DFT results

| Crystal | Space group | System | Theory | Remark | Result |
|---|---|---|---|---|---|
| wurtzite ZnS with 33.3% Ca on the cation sublattice | - | 0 GPa, Zn₃₂Ca₁₆S₄₈ quasirandom supercell, single configuration | LDA | the same calculation in HSE06 missed its lab check | calculated band gap (counting any defect levels) 2.11 eV |
| fluorinated monoclinic ZrO2(-111), with 18.0 F per nm² | - | reaction Zr* + 4 F* + 4 iPrOH(g) → Zr vacancy + Zr(OiPr)4(g) + 4 HF(g) at a top Zr atom (originally bonded to 6 F; already out on the surface, 6.4 Å from its lattice site), in a rebuilt form of the surface, 1.33 nm² cell | HSE06-D3(BJ)//r2SCAN+rVV10 | r2SCAN+rVV10 missed its lab check on which materials etch; the surface has many rebuilt forms, and lower ones may exist; the surface is metastable, as it has a lower form | overall reaction energy per atom removed 4.03 eV |
| alpha-quartz SiO2 | P3221 | Hf on Si's site next to S on O's site, charge +3, spin 1/2, about C1 symmetry, nucleus: Si with 3 O at 1.59 Å and 1 S at 2.34 Å, 2.34 Å from the atom with the most spin | DD-PBE0 on HSE06 geometries | the isotropic part lacks core polarization | isotropic ²⁹Si hyperfine coupling a 21.0 MHz; axial ²⁹Si hyperfine coupling b (A∥ = a + 2b) 0.82 MHz |
| conversion of H₂O + Sn(OH)(CH₃)₂(OSn(OH)₂(CH₃)) to Sn(OH)₂(CH₃)₂ + Sn(OH)₃(CH₃) in water | - | 1 M in pure H2O, no dissociation, no explicit solvent waters | LC-ωPBE-D3(BJ)/SMD//B3LYP-D4 | checked against only a few measurements | Gibbs energy of reaction at 25 °C -5.6 kJ/mol |
| the reaction H2* → 2 H* on Al/Ni-terminated NiAl(110) precovered with 8.5 CH3 per nm² | - | 0.94 nm² cell | rev-vdW-DF2 | this method missed its lab check on clean surfaces' barriers; DFT didn't follow the whole path; it binds differently on the clean surface | energy of the transition state less that on the clean surface, both relative to the gas 0.67 eV |
| outward diffusion of S at the N-terminated ε-TaN(101̄1) surface | - | 1.2 sulfur atoms per square nanometre, from its most stable site 2.15 to 4.3 Å down to its most stable site on the surface | r2SCAN+rVV10 on rescaled rev-vdW-DF2 geometries | not checked against measurements; the saddle leads to a state with a displaced host atom; not the effective barrier, as the route passes a lower minimum that would trap the atom | energy of the saddle point relative to the starting site (without zero-point energy) 0.99 eV |
| an O vacancy near the interface of amorphous SiO2 on amorphous InGaZnO4 (model 2) | - | 0.5 Å into the amorphous InGaZnO4 from interface 2 | HSE06 | one site in one model; one charge is only metastable; the glass itself may hold the carrier; the defect moves or rebonds away from this site; a lower structure may be missing; this method missed its lab check | transition level above valence band of amorphous InGaZnO4 (+2/0) 2.97 eV |
| interfacial diffusion of H at the Mo(110)/Ti(0001) coincidence interface | - | 15:14 coincidence cell, rotation angle 0.4°, Ti strained by 1.4% and -0.6% | r2SCAN | this method missed its lab check; an idealized interface; the defect probably lies lower away from the interface; a lower structure of the clean boundary exists | segregation energy from its most stable site in bulk Mo (negative if bound) -1.14 eV |
| CO on clean Si(111)-(2×2) with adatoms and rest atoms | - | 0.65 intact molecules per nm² | HSE06-D3//r2SCAN+rVV10 | the same calculation in r2SCAN+rVV10 missed its lab check; at best metastable, as a reacted form is lower in r2SCAN+rVV10 | adsorption energy (negative if bound) -0.19 eV |
| surface step Co(acac)3* + O* → Co(acac)2* + CH₃C(O)₂CHC(CH₃)O* on the cobalt (0001) surface | - | acac: acetylacetonate | RPBE//rev-vdW-DF2 | this method puts whole depositions too far uphill | reaction energy (each species adsorbed separately) 0.70 eV |
| zincblende ZnS | - | S monovacancy, spin state with total moment 1 μB for defect charge +1 and 0 μB for defect charge 0 | DD-r2SCAN | one charge is never the lowest (negative U); one vibration describes it poorly; such barriers missed their lab check, and real ones can be far lower | classical capture barrier from the configuration-coordinate curves (electron capture at charge +1) 0.42 eV; Marcus capture barrier (electron capture at charge +1) 0.21 eV; Marcus capture barrier (hole capture at charge 0) 0.01 eV |
| θ-Al₂O₃ | C2/m, monoclinic | Hf at the Al position, charge 0, spin 1/2, on the Al site with 6 O at a mean 1.93 Å, about Cs symmetry, nucleus: Al with 4 O at 1.76 to 1.79 Å, 3.0 Å from the atom with the most spin, mean of 2 alike | DD-PBE0 on HSE06 geometries | - | net spin on the atom (in its Voronoi cell) 0.086 electrons |
| (1̄11)-oriented monoclinic HfO₂ after surface hydroxylation (2.3 × 10¹⁴ terminal and 2.3 × 10¹⁴ bridging OH groups/cm²) | - | I atom (bonded to Hf of the surface) of intact adsorbed SiI4, adsorption density 0.76 nm⁻² | r2SCAN on r2SCAN+rVV10 geometries | partly dissociated, with a bond stretched by over 18%; at best metastable, as a reacted form is lower | Bader charge of I (ground state) -0.52 e; Bader charge of I (with the core hole, counting its charge) 0.08 e; adsorbate's gain of Bader electrons with the core hole (which overstates the charge transfer) 0.20 |
| amorphous In-Ga-Zn oxide (In:Ga:Zn = 1:1:4) | - | O atom (bonded to 2 In and 2 Zn; 3.69 Å from the defect) at interstitial H (charge +1; as a hydroxyl; nearest metals Zn at 2.4 Å, Ga at 2.4 Å, Zn at 2.6 Å, In at 2.7 Å and Ga at 3.3 Å) | r2SCAN | such values missed their lab check; a learned potential made the glass; includes a lasting rearrangement of the glass | quadrupole coupling C_Q of ¹⁷O -1.96 MHz; field-gradient asymmetry η 0.66 |
| amorphous 5:1:6 indium-gallium-zinc oxide | - | In atom (neighbours O at 2.04, 2.05 and 2.31 Å; H at 2.13 Å; nearest metal Zn at 2.97 Å; 2.1 Å from the defect) with the most spin in its sphere at an O vacancy holding one H (charge 0; as H on metal; the missing O was bonded to 1 In, 1 Ga and 1 Zn; nearest metals Ga at 2.0 Å, In at 2.1 Å, Zn at 2.5 Å, Zn at 3.3 Å and Zn at 3.7 Å) | LAK on r2SCAN geometries | a learned potential made the glass; it may ionize in a larger cell; this form is never the stable one in HSE06 | net s spin on the atom (in its PAW sphere) 0.170 electrons; net p spin on the atom (in its PAW sphere) 0.108 electrons; net d spin on the atom (in its PAW sphere) -0.008 electrons |
| amorphous Si₃N₄ at surface coverages of 4.3 nm⁻² for NH₂ and 4.3 nm⁻² for NH | - | band of the antisymmetric N-H stretch of weakly hydrogen-bonded NH2 bonded to Si (one mode per cell) at the reacting site after the step N-H* + SiMe3(NMe2) → N-SiMe3* + HNMe2, 1.2 nm² supercell | PBEsol | not checked against measurements; one small patch, and a learned potential made the glass; the product may have lower forms; rough, from few k-points | infrared intensity (per cell, summed over both in-plane directions) 64 km/mol |